Calculated properties

Formula & Case & Method & Result & measured \\
\hline
As$_2$Te$_3$ & As$_{\mathrm{Te}}^{0}$ (6-fold site) in a sheet, 35-atom supercell & rMS-RPBEl & theoretical widest gap near the Fermi level 0.711 eV; theoretical gap between filled and empty levels 0.000 eV & - \\
orthorhombic Cu$_2$GeS$_4$Zn & Br$_{\mathrm{S}}$ (site 2 of 3), sublattice concentration 1/16 & DD-RSH-CAM & theoretical widest gap near the Fermi level 1.071 eV; theoretical gap between filled and empty levels 1.071 eV; net spin moment of the cell 1 μB; largest spin moment on one atom 0.223 μB & undoped Cu2GeS4Zn (orthorhombic, Pmn21): band gap 2.2 eV \\